Calculated properties

DFT (LDA) run on polar orthorhombic (Pca21) Hf0.75Zr0.25O2 with Ge on 6.25% of the cation sites, stress-free, one quasi-random Hf23Zr7Ge2O64 cell, uniform polarization reversal through the tetragonal structure (remark: the same calculation in r2SCAN+rVV10 missed its lab check; real films switch at far lower fields) finished: E_c,int from the path's maximum slope, forward direction = 10.7 MV/cm, ideal coercive field from the steepest point of the switching energy profile, backward = 10.9 MV/cm
DFT-r2SCAN run on amorphous Ga-Zn oxide (Ga:Zn = 1:1), O atom (bonded to 1 Ga and 3 Zn; 2.99 Å from the defect) at interstitial H (charge -1; as H on metal; nearest metals Zn at 1.6 Å, Zn at 1.8 Å, Ga at 2.9 Å, Zn at 3.2 Å and Zn at 3.3 Å) (remark: such values missed their lab check; a learned potential made the glass; usually not the lowest form at this charge) finished: ¹⁷O quadrupolar coupling constant C_Q = 1.63 MHz, EFG tensor asymmetry = 0.71
DFT-HSE06 run on interstitial H near the interface of Al2O3 on cation-terminated In0.5Ga0.5As(001), 4.3 Å into the In0.5Ga0.5As from interface 1, the upper cation-terminated (001) face of In0.5Ga0.5As against Al2O3, bonded to 1 As at charge +1, bonded to 1 Ga at charge -1, Fermi level at the VBM of In0.5Ga0.5As, against H2 molecules (remark: one site in one model; its depth differs with its charge; not checked against measurements) finished: E_f (q = +1) = 0.64 eV
r²SCAN ΔSCF run on In-Ga-Zn oxide (amorphous, 1:2:1 metal atomic ratio), O atom (neighbours Ga at 1.94 Å (which has 5 O), Ga at 1.98 Å (5 O), Zn at 1.99 Å (4 O), Zn at 2.48 Å (4 O); 2.53 Å from the defect) at an O vacancy (charge 0; the missing O was bonded to 1 In and 2 Zn; nearest metals Zn at 1.6 Å, In at 1.6 Å, Zn at 1.9 Å, Ga at 3.4 Å and Ga at 3.6 Å) (remark: not checked against measurements; a learned potential made the glass) finished: ΔBE(O 1s) relative to the O mean in the defect-free film = -0.25 eV
r²SCAN on r²SCAN+rVV10 geometries run on hydroxylated hexagonal La2O3(0001) surface at a coverage of 10.0 OH nm⁻², C atom (bonded to O and 2 C) of intact adsorbed hexafluoroacetylacetone (enol), 0.83 nm⁻² coverage (remark: one of several forms of this termination; the surface is metastable, as it has a lower form; a bond of the surface opens; a little less sure, as it converged slowly) finished: Bader charge of C with the core hole (hole charge included) = -0.44 e, Bader electrons gained by the adsorbate upon core-hole creation (overestimates the charge transfer) = 0.19
rev-vdW-DF2 run on the reaction Al(CH3)2Cl* → Al(CH3)Cl* + CH3* on Al/Ni-terminated NiAl(110) precovered with 3.0 Me-amd per nm², 1.64 nm² cell, Me-amd: N,N'-dimethylacetamidinate (remark: this method missed its lab check on clean surfaces' barriers; any barrier to entering the layer is left out) finished: transition-state energy referenced to the vapour-phase reactant = 0.30 eV
PBE0-D3(BJ) on r²SCAN+rVV10 geometries run on Ta2O5 glass, reaction Ta-O + H2S → Ta-SH + H-O of one molecule with one Ta-O bond, breaking one 2.01 Å bond, chosen for its low saddle-point energy, between an attacked Ta with 5 O ligands and a leaving O linking 3 Ta at 100° and 141° to the bond (remark: barely checked against measurements; a learned potential made the glass; probably about 0.2 eV too low, to judge by coupled cluster on molecules; the search is unsure in glasses with a metal; the attacked bond doesn't fully break; the product is barely a minimum) finished: transition state energy E_TS (referenced to the free gas and pristine glass) = 0.68 eV, transition-state energy above the molecule's lowest state beside the bond = 0.78 eV
DFT-HSE06 run on MgZn3Se4 [P-43m], Zn-site P, ordered alloy (remark: a charge may not be stable; the host's gap may be too narrow) finished: (+2/+3) CTL above the VBM = 0.46 eV, (+2/+3) CTL below the CBM = 2.18 eV, (+1/+2) CTL above the VBM = 0.57 eV, (+1/+2) CTL below the CBM = 2.07 eV
r²SCAN-D4/SMD//B3LYP-D4 run on HF-mediated Si–O bond cleavage of Si(OH)3-OH in water, associative pathway, 4 additional explicit waters, etchant concentration 1 mol/L (remark: this method missed its lab check) finished: largest free energy barrier at 25 °C measured from the reactants or any preceding minimum = 51.2 kJ/mol, log10 of the reaction rate per bond in 1/s from the Eyring equation at 25 °C with 1 M etchant = 3.8
r²SCAN+rVV10 run on Mg and Ti co-doped wurtzite AlN (8.33% and 8.33% of cation sites, respectively), uniform switching path through layered-hexagonal, (0001) film, ε_biax = -1%, one quasirandom Al40Mg4Ti4N48 cell (remark: not checked against measurements) finished: switching barrier E_b = 395.1 meV per formula unit, energy difference between the reversed and initial states at fixed dopant positions = 5.8 meV per formula unit, half the switched polarization along c = 134.2 μC/cm2
optB86b-vdW run on an antiparallel bilayer of CdI2-type ZnBr2 on HfSe2 midway between AbC AcB and AbC BaC stacking, sites lettered from the bottom, anions in capitals, strained to a common lattice (remark: not checked against measurements) finished: potential step ΔV (upper minus lower vacuum) = 91.7 mV
LAK on r²SCAN geometries run on Ga2O3 in the amorphous phase, H atom (neighbours Ga at 1.58 Å (which has 3 O); nearest O at 2.55 and 2.56 Å) at an O vacancy holding one H (charge +1; as H on metal; the missing O was bonded to 3 Ga; nearest metals Ga at 1.9 Å, Ga at 2.2 Å, Ga at 2.6 Å, Ga at 2.7 Å and Ga at 2.9 Å) (remark: such values missed their lab check, which had only other elements; a learned potential made the glass) finished: electric quadrupole coupling constant C_Q of the ²H nucleus = 0.073 MHz, EFG tensor asymmetry = 0.03